Pd8AlSn2 (#71) by DFT-r2SCAN -> reflectance at 450 nm 58 %, reflectance at 550 nm 61 %, reflectance at 633 nm 62 %, reflectance at 650 nm 62 %
Na3CeSb2S6 (#12) by DFT-r2SCAN -> ΔEf -1.20 eV atom⁻¹
La3RhAg2 (Cmmm) by DFT-r2SCAN -> average Bader volume per La atom 23.4 Å^3, average Bader volume per Rh atom 27.6 Å^3, average Bader volume per Ag atom 28.6 Å^3
CoNi2Ir (#119) by DFT-r2SCAN -> d ln M/d ln V 0.88, B 238 GPa